First-principles data

Calculations on lead incorporated on the indium sublattice in In2GeSiO7 in Cm (1 out of 6) with r²SCAN yield an energy of substitution of 2.5 eV.

With PBEsol, we obtain for Ti2Ni2Ga in P4/mbm (remark: without LO-TO splitting) a highest Γ-point phonon frequency of 310 cm-1.

With PBEsol, we obtain for a neutral Co vacancy (next to 6 Co, 5 Ni and 1 Pd) in Co5Pd4Ni3 in Cm (36-atom cell) a DOS near E_F (about ±0.4 eV) of 1.164 states/eV per atom, a spin polarization ratio near the Fermi energy of -68.06 %, a total magnetization of the cell of 35.72 Bohr magnetons and a maximum site-projected spin moment of 1.970 Bohr magnetons.

With SevenNet-0+D3(BJ) (machine-learned potential), we obtain for a sheet of CuBiSeTe in R-3m (1 layer) a heat of formation of -0.1 eV per atom.

With PET-MAD-S 1.6 (machine-learned potential), we obtain for the Ta-Mo compound TaMo5 in P-3m1 a lowest q = 0 optical phonon frequency ν_opt (minus sign if imaginary) of 142.1 cm-1.

With MS-PBEl, we obtain for Ca3PbCu4As4F4 in I4mm a DOS near E_F (about ±0.4 eV) of 0.374 states/eV per atom.

Calculations on the (110) surface of V-Mn-Fe-Al compound VMnFeAl in F-43m (4.0 Å thick film) with PBEsol (remark: doubtful) yield a net magnetization of 0.6 Bohr magnetons per atom.

Calculations on Zn6SiGe2O12 in P1 with MACE-MPA-0 (machine-learned potential) yield a heat of formation of -1.9 eV per atom.

With HSE06, we obtain for the (10-10) surface of Ti2Co3Ge in P63/mmc (12.5 Å film) a DOS near E_F (about ±0.2 eV) of 0.557 states/eV per atom.

Calculations on tungsten incorporated on the aluminum sublattice (15-fold site) in iron aluminum silicide (Fe3Al2Si3) in P-1 (1 out of 8) with r²SCAN yield an a-axis lattice constant of 4.560 angstrom, a b-axis length of 6.302 angstrom, a unit-cell parameter c of 7.421 angstrom, an average bond length at the dopant site (15 nearest neighbors) of 2.775 angstrom and a change in average atomic volume of 0.874 %.

With rVV10, we obtain for magnesium scandium bromide (MgSc2Br6) in C2/m (remark: without LO-TO splitting) a highest Γ-point phonon frequency of 273 cm-1.

With HSE06, we obtain for tantalum niobium oxide (TaNbO5) in Cc a calculated widest band gap in the vicinity of the Fermi level of 4.391 eV and a calculated energy of the lowest unoccupied state relative to the highest occupied state of 4.391 eV.